amorphous In-Ga-Zn oxide (In:Ga:Zn = 3:2:1), In atom (bonded to 5 O at 2.03 to 2.29 Å), defect-free, quenched sample 6 by LAK on r²SCAN geometries (remark: such values missed their lab check, which had only other elements; a learned potential made the glass) → quadrupole coupling constant C_Q of ¹¹⁵In 175 MHz
amorphous phase of In-Ga-Zn-O with 3:1:1 cation stoichiometry, In atom (bonded to 6 O; 2.91 Å from the defect) (the lower in coupling of 2 such) at interstitial H (charge +1; as a hydroxyl; nearest metals Ga at 2.4 Å, In at 2.6 Å, Ga at 2.6 Å, In at 2.9 Å and In at 2.9 Å) by r2SCAN (remark: such values missed their lab check, which had only other elements; a learned potential made the glass) → quadrupole coupling constant C_Q of ¹¹⁵In -280 MHz, quadrupolar asymmetry parameter ηQ 0.32
amorphous In-Zn-O with In:Zn = 1:2, In atom (bonded to 5 O and 1 H; to 5 O without the defect; 1.92 Å from the defect) at interstitial H (charge -1; as H on metal; nearest metals Zn at 1.9 Å, In at 1.9 Å, Zn at 1.9 Å, Zn at 3.2 Å and Zn at 3.2 Å) by HSE06 on r²SCAN geometries (remark: such values missed their lab check, which had only other elements; a learned potential made the glass; usually not the lowest form at this charge; includes a lasting rearrangement of the glass) → quadrupole coupling constant C_Q of ¹¹⁵In 297 MHz
amorphous phase of In-Ga-Zn-O with 2:1:3 cation stoichiometry, In atom (bonded to 5 O at 2.06 to 2.21 Å), quenched structure 7, no defects by LAK on r²SCAN geometries (remark: such values missed their lab check, which had only other elements; a learned potential made the glass; the sign means little, as η is near 1) → quadrupole coupling constant C_Q of ¹¹⁵In -200 MHz
amorphous In-Ga-Zn oxide (In:Ga:Zn = 2:3:1), In atom (bonded to 6 O; 2.80 Å from the defect) at interstitial H (charge -1; as a hydroxyl; nearest metals In at 2.6 Å, In at 2.7 Å, In at 2.7 Å, In at 2.8 Å and In at 2.9 Å) by LAK on r²SCAN geometries (remark: such values missed their lab check, which had only other elements; a learned potential made the glass; it may ionize in a larger cell; metals trap two of the electrons, and in HSE06 such forms are almost never as stable as charge +1; includes a lasting rearrangement of the glass) → quadrupole coupling constant C_Q of ¹¹⁵In 136 MHz
amorphous In-Zn-O with In:Zn = 1:5, In atom (bonded to 5 O and 1 H; to 6 O without the defect; 2.27 Å from the defect) at an O vacancy holding one H (charge -1; as H on metal; the missing O was bonded to 1 In and 3 Zn; nearest metals Zn at 1.9 Å, Zn at 2.0 Å, Zn at 2.1 Å, In at 2.6 Å and Zn at 3.1 Å) by HSE06 on r²SCAN geometries (remark: such values missed their lab check, which had only other elements; a learned potential made the glass; metals trap two of the electrons, and in HSE06 such forms are almost never as stable as charge +1) → quadrupole coupling constant C_Q of ¹¹⁵In 233 MHz
amorphous In-Ga-O with In:Ga = 1:2, In atom (bonded to 5 O at 2.07 to 2.39 Å), quenched structure 4, no defects by LAK on r²SCAN geometries (remark: such values missed their lab check, which had only other elements; a learned potential made the glass; the sign means little, as η is near 1) → quadrupole coupling constant C_Q of ¹¹⁵In 130 MHz
amorphous phase of In-Ga-Zn-O with 4:1:1 cation stoichiometry, In atom (bonded to 6 O; to 5 O without the defect; 2.69 Å from the defect) at interstitial H (charge -1; as a hydroxyl; nearest metals Zn at 2.5 Å, In at 2.5 Å, In at 2.7 Å, In at 2.8 Å and In at 3.0 Å) by HSE06 on r²SCAN geometries (remark: such values missed their lab check, which had only other elements; a learned potential made the glass; metals trap two of the electrons, and in HSE06 such forms are almost never as stable as charge +1; includes a lasting rearrangement of the glass) → quadrupole coupling constant C_Q of ¹¹⁵In -170 MHz
amorphous In-Zn-O with In:Zn = 1:3, In atom (bonded to 5 O; to 6 O without the defect; 2.69 Å from the defect) at an O vacancy holding two H (charge 0; as two H on metals; the missing O was bonded to 3 In and 1 Zn; nearest metals In at 1.7 Å, Zn at 2.3 Å, In at 2.4 Å, In at 2.7 Å and In at 3.6 Å) by LAK on r²SCAN geometries (remark: such values missed their lab check, which had only other elements; a learned potential made the glass) → quadrupole coupling constant C_Q of ¹¹⁵In -234 MHz
amorphous In-Ga-Zn oxide (In:Ga:Zn = 5:1:3), In atom (bonded to 5 O; 3.28 Å from the defect) at an O vacancy (charge 0; the missing O was bonded to 2 In, 1 Ga and 1 Zn; nearest metals In at 1.7 Å, In at 1.9 Å, Zn at 2.6 Å, Ga at 3.2 Å and Ga at 3.3 Å) by HSE06 on r²SCAN geometries (remark: such values missed their lab check, which had only other elements; a learned potential made the glass) → quadrupole coupling constant C_Q of ¹¹⁵In 214 MHz
amorphous In-Ga-Zn oxide (In:Ga:Zn = 1:2:1), In atom (bonded to 5 O; 3.64 Å from the defect) at an O vacancy holding two H (charge +2; as one H on metal and a hydroxyl; the missing O was bonded to 2 Ga and 1 Zn; nearest metals Ga at 1.6 Å, Zn at 2.7 Å, Ga at 2.8 Å, Ga at 2.8 Å and Ga at 3.1 Å) by r2SCAN (remark: such values missed their lab check, which had only other elements; a learned potential made the glass) → quadrupole coupling constant C_Q of ¹¹⁵In 134 MHz, quadrupolar asymmetry parameter ηQ 0.88
amorphous In-Ga oxide (In:Ga = 2:1), In atom (bonded to 6 O; 3.89 Å from the defect) at an O vacancy (charge 0; the missing O was bonded to 2 In and 1 Ga; nearest metals Ga at 1.5 Å, In at 1.9 Å, In at 2.4 Å, In at 3.2 Å and Ga at 3.3 Å) by LAK on r²SCAN geometries (remark: such values missed their lab check, which had only other elements; a learned potential made the glass) → quadrupole coupling constant C_Q of ¹¹⁵In -349 MHz